| formula | case | functional | remark | standard Gibbs energy change at 25 °C [kJ/mol] |
|---|---|---|---|---|
| aqueous conversion of [Al(C6H4O2)2(H2O)2]⁻ (octahedral, singlet, ligand bound by 4 phenolic O) to [Al(C6H4O2)(C6H5O2)(OH)]⁻ (tetrahedral, singlet, ligand bound by 3 phenolic O, protonated at phenolic O) | balanced by liquid water; ligand, in any protonation state: catecholate | LC-ωPBE-D3(BJ)/SMD//B3LYP-D4 with no outer waters | not checked against measurements | 6.1 |
| the aqueous conversion of [Fe(C3H4N2)(OH)(H2O)4]⁺ (octahedral, quintet, ligand bound by 1 ring N, protonated at ring N) to [Fe(C3H4N2)(OH)(H2O)2]⁺ (tetrahedral, quintet, ligand bound by 1 ring N, protonated at ring N) | balanced by liquid water; ligand, in any protonation state: imidazole | r2SCAN-D4/SMD//B3LYP-D4 with no outer waters | not checked against measurements | 3.3 |
| aqueous conversion of [Co(C5H8NO2)(H2O)4]⁺ (octahedral, quartet, ligand bound by 1 amine N and 1 carboxyl O) to [Co(C5H8NO2)(H2O)3]⁺ (trigonal bipyramidal, quartet, ligand bound by 1 amine N and 1 carboxyl O) | balanced by liquid water; ligand, in any protonation state: L-prolinate | r2SCAN-D4/SMD//B3LYP-D4 with no outer waters | not checked against measurements | 17.2 |
| aqueous conversion of [Nb(SO4)(OH)3(H2O)2] (distorted octahedral, singlet, ligand bound by 1 sulfuryl O) to [NbO(SO4)(OH)(H2O)3] (octahedral, singlet, ligand bound by 1 sulfuryl O) | balanced by liquid water; ligand, in any protonation state: sulfate | ωB97M-V/SMD//B3LYP-D4 with no outer waters | not checked against measurements | 3.4 |